Simulation summary

rev-vdW-DF2 gives the band of the Zn-O stretch of O bonded to Hf and Zn (the higher in wavenumber of 2 such; one mode per cell) at the reacting site after the step Hf-O-H* + ZnEt2 → Hf-O-ZnEt* + C2H6 (earlier: HfCl4 binds at O-H and loses Cl as HCl, then H2O replaces the grafted group's Cl with OH, releasing HCl (three times)) on hydroxylated (101) face of α-cristobalite SiO2 with 4.9 OH nm⁻² present as single silanols (simulation cell of 1.6 nm²) (remark: the product may have lower forms) a mean length of the stretching bonds of 1.853 Å.